Simulation summary

- amorphous HfO2 with 6.7 OH per nm², after adsorbing 0.8 HF per nm², 1.20 nm² cell: r²SCAN+rVV10 (remark: a rebuilt layer, which a real surface needn't reach; from a provisional projection; one patch of a glass that a learned potential made) average F–Hf ICOHP of added F bonded to 1 Hf -6.02 eV, average F–Hf ICOBI of added F atoms coordinated to 1 Hf 0.67